Computed values

Q: What does r²SCAN give for Zn2Na2KF7 (space group No. 139)?
A: The main component Vzz of the EFG tensor at K is 0.48 ×10²¹ V/m², the quadrupole asymmetry parameter for potassium is 0.00, the size of the K NMR quadrupolar coupling CQ is 0.704 MHz, the highest-frequency K NQR line is 0.352 MHz, the main component Vzz of the EFG tensor at Na is -1.28 ×10²¹ V/m² and the quadrupole asymmetry parameter for sodium is 0.00.

Task: estimate the r²SCAN result for Pd8MnTe2 (space group No. 12).
Answer: G 31.4 GPa, Young modulus 86.0 GPa, Poisson's ratio 0.37, mass density 10.4 g/cc, incompressibility K 98.2 GPa and AU 1.6

Task: estimate the r2SCAN+rVV10 result for Ca3PbCl8 (space group R-3m).
Answer: avg. Bader charge (Ca) 1.61 e, avg. Bader charge (Pb) 1.33 e and avg. Bader charge (Cl) -0.77 e

Q: What does HSE give for Ti3FeBi5O15 (space group No. 8)?
A: The computed E_gap is 3.61 eV.
Experiment gives Ti3FeBi5O15 (Aurivillius, Cmc21) an optical gap of 3.3 eV (direct allowed transition, polycrystalline film, approximate).

Task: estimate the r²SCAN result for FeNb3 (space group No. 223).
Answer: interband ε2 at 3 eV 16 and interband ε2 at 5 eV 11

Task: estimate the r²SCAN result for Fe8MoHf3 (space group No. 160).
Answer: computed band gap including spin-orbit coupling 0.00 eV

Task: estimate the r2SCAN shifted to the HSE06 gap result for HfCu2Cs2S4 (space group No. 12).
Answer: computed blueshift of the absorption onset from the bandgap 0.84 eV, lowest photon energy with direct absorption coefficient α_dir ≥ 10 μm⁻¹ 2.80 eV, direct absorption coefficient at 589 nm 3.0 per μm and ideal solar cell efficiency η (thickness L = 0.5 μm, direct absorption) 16.9 %

Task: estimate the r2SCAN shifted to the HSE06 gap result for Li6Sr3Ta2O11 (space group Pmma).
Answer: refractive index along the a axis at 589 nm 1.88, RI at 589 nm (along b) 1.87 and c-axis refractive index at 589 nm 1.89

Task: estimate the r²SCAN result for PrAg2In (space group Fm-3m) (remark: metallic, and in good metals electrons carry most of the heat).
Answer: Pugh ratio (K/G) 3.33, speed of longitudinal sound waves 3.53 km/s, vt 1.63 km/s, average acoustic velocity 1.84 km/s, Debye characteristic temperature 194 K and lower limit of lattice thermal conductivity 0.47 W/(m·K)

Task: estimate the r²SCAN result for Ir5NiHf6 (space group No. 71).
Answer: intraband plasma frequency 4.37 eV, rms band velocity at the Fermi level 4.66 ×10⁵ m/s, λ × ρ0 12.8 ×10⁻¹⁶ Ω m², lowest plasma frequency ωp 3.26 eV, largest principal value of ωp 5.91 eV and resistivity–mean free path product along the best axis 7.12 ×10⁻¹⁶ Ω m²

Q: What does r²SCAN give for Ni2CoLa2 (space group No. 71)?
A: The average Bader volume of La is 22.9 Å^3, the average Bader volume of Co is 17.9 Å^3 and the average Bader volume of Ni is 17.5 Å^3.

Q: What does r²SCAN give for Rh2NiV (space group No. 123)?
A: The hyperbolic spectral bandwidth Δ(ħω) is 0.00 eV and the interband ε2 averaged over 800–2500 nm is 64.

Task: estimate the r2SCAN+rVV10 result for C12H10Cu3N36O2 (space group No. 2).
Answer: effective mass of electrons 5.60 m_0

Q: What does r²SCAN give for Ir3Rh12Mn (space group No. 123)?
A: The size of the spin moment per manganese atom with spin-orbit interaction included is 3.77 μB.

Q: What does r2SCAN+rVV10 give for BiAm3 (space group No. 194)?
A: The intraband plasma frequency is 2.65 eV, the rms band velocity at the Fermi level is 2.98 ×10⁵ m/s, the λ × ρ0 is 23.8 ×10⁻¹⁶ Ω m², the lowest plasma frequency ωp is 2.50 eV, the largest principal value of ωp is 2.92 eV and the resistivity–mean free path product along the best axis is 19.7 ×10⁻¹⁶ Ω m².

Q: What does r²SCAN give for RuAlInO6 (space group No. 163)?
A: The avg. Bader charge (In) is 2.06 e, the avg. Bader charge (Al) is 2.59 e, the avg. Bader charge (Ru) is 2.27 e and the avg. Bader charge (O) is -1.15 e.